Computed values

With transition-state theory on optB88-vdW//r2SCAN+rVV10, we obtain for bis(ethylcyclopentadienyl)ruthenium adsorbed on a full inhibitor layer of ethanethiol (bound by EtSH → C2H5S* + ½ H2; 5.0 per nm²) on clean TiN(100) surface (1.78 nm² surface unit cell) (remark: not checked against measurements; with estimated vibrations) a log10[k_des,mol (s⁻¹)] at 150 °C of 10.1, a log10[k_des,mol (s⁻¹)] at 250 °C of 11.7 and a log10[k_des,mol (s⁻¹)] at 350 °C of 12.7.
With transition-state theory on ωB97M-V//r2SCAN+rVV10, we obtain for the reaction O-H* + Ru(dmbd)(CO)3 → O-Ru(CO)3(dmbd·H)* (Ru(dmbd)(CO)3 = tricarbonyl(2,3-dimethylbutadiene)ruthenium) on hydroxylated monoclinic HfO2(-111), with 2.3 terminal OH and 2.3 bridging OH per nm² (1.31 nm² cell, gas at 10 Pa) (remark: r2SCAN+rVV10 missed its lab check on sticking probabilities; a lower path may exist; with estimated vibrations) a lg(k/s⁻¹) for the reaction starting from the adsorbed state, 250 °C of -5.4.
Calculations on the reaction O-[C3H9Si]* + AlHMe2 → O-AlHMe* + [C3H9Si]Me (AlHMe2 = hydridodimethylaluminium) at a full inhibitor layer of (dimethylamino)trimethylsilane (bound by SiMe3(NMe2) + H* → SiC3H9* + C2H7N; 2.8 per nm²) on amorphous SiO2 with 4.1 OH per nm² (1.45 nm² cell, gas at 10 Pa) with transition-state theory on HSE06-D3(BJ)//r2SCAN+rVV10 (remark: not checked against measurements; one patch of a glass that a learned potential made; the slab has a lower form; with estimated vibrations) yield a lg(k/s⁻¹) for the reaction starting from the adsorbed state, 250 °C of 0.5.
Calculations on a full inhibitor layer of pinacolborane (bound by HBpin → BC6H12O2* + ½ H2) on clean W(110) (1.48 nm² supercell, coverage of 2.7 molecules/nm²) with rev-vdW-DF2//r2SCAN+rVV10 (remark: r2SCAN+rVV10 missed its lab check on layers' densities and losses) yield an average reaction energy per molecule of -1.20 eV.
With transition-state theory on optB88-vdW//r2SCAN+rVV10, we obtain for tetrakis(ethylmethylamido)hafnium adsorbed on Ru(0001) precovered with one monolayer of H in threefold fcc hollows (1.01 nm² supercell, gas pressure 10 Pa) (remark: not checked against measurements; another reaction may be faster; crowded by its periodic images) a log10 of the equilibrium fractional coverage by the intact molecule at 250 °C, ignoring reactions of -2.4.